Computed values

4H-SiC, titanium–oxygen complex (Ti(Si)–Oᵢ), 4H polytype, charge +1, spin 1/2, on the quasi-cubic site of Si, about Cs symmetry, nucleus: Ti with 1 O at 1.93 Å and 5 C at 1.97 to 2.83 Å, part of the defect, 2.35 Å from the atom with the most spin
functional: PBEsol on HSE06 geometries
remark: transition-metal guests' couplings missed their lab check; the orbital term is left out, and may be large
⁴⁷Ti anisotropic hyperfine coupling b (A∥ = a + 2b): 2.34 MHz

m-HfO₂, sulfur–titanium complex (S(O)–Ti(Hf)), charge -2, spin 1, on the O site with 3 Hf at a mean 2.08 Å, about C1 symmetry, nucleus: Ti with 6 O at 2.16 to 2.31 Å and 1 S at 2.33 Å, part of the defect and with the most spin
functional: PBEsol on HSE06 geometries
remark: transition-metal guests' couplings missed their lab check; the orbital term is left out, and may be large
⁴⁷Ti anisotropic hyperfine coupling b (A∥ = a + 2b): -2.74 MHz